Calculated properties

defect chalcopyrite zinc aluminum telluride, point defect v_Te; r2SCAN+rVV10 with HSE06 band edges (remark: further charges may be stable); zero-phonon energy for hole capture at a centre of charge -2 1.59 eV; structural relaxation energy after a defect of charge -2 captures a hole 0.38 eV; mean phonon energy of the q → q + 1 hole-capture transition with q = -2 24 meV; classical nonradiative hole-trapping barrier (defect charge -2 before capture) 0.95 eV; peak photon energy emitted if hole capture by the -2 charge state is radiative 1.21 eV; emission linewidth at 300 K for hole capture by the -2 charge state 0.34 eV
orthorhombic lanthanum tantalate, point defect Cl_O, Wyckoff site 4a, x = 0, y = 0.09, z = 0.58; r2SCAN with HSE06 band edges (remark: further charges may be stable; The perfect crystal gains by a distortion that a defect or a carrier set off in another calculation, so it is probably unstable at 0 K, and these numbers are for the undistorted form); zero-phonon energy for hole capture at a centre of charge 0 4.59 eV; structural relaxation energy after a defect of charge 0 captures a hole 0.76 eV; mean phonon energy of the q → q + 1 hole-capture transition with q = 0 75 meV; lower limit of the Huang-Rhys parameter for hole capture at q = 0 10.1; classical nonradiative hole-trapping barrier (defect charge 0 before capture) 4.81 eV; peak photon energy emitted if hole capture by the 0 charge state is radiative 3.83 eV
Sc4In2O9 (P-3c1), point defect O_i; r2SCAN with HSE06 band edges; zero-phonon transition energy for electron capture by the q = -1 defect 2.84 eV; relaxation energy for electron capture in charge state -1 1.70 eV; luminescence peak if a centre of charge -1 captures an electron radiatively 1.14 eV; 300 K emission peak width (FWHM) for capture of a CBM electron by the -1 charge state 0.86 eV
YSnF7 (P21/c), point defect Sn_Y; r2SCAN with HSE06 band edges; zero-phonon energy for hole capture at a centre of charge 0 4.98 eV; structural relaxation energy after a defect of charge 0 captures a hole 1.71 eV; mean phonon energy of the q → q + 1 hole-capture transition with q = 0 58 meV; lower limit of the Huang-Rhys parameter for hole capture at q = 0 29.4; classical nonradiative hole-trapping barrier (defect charge 0 before capture) 1.56 eV; peak photon energy emitted if hole capture by the 0 charge state is radiative 3.27 eV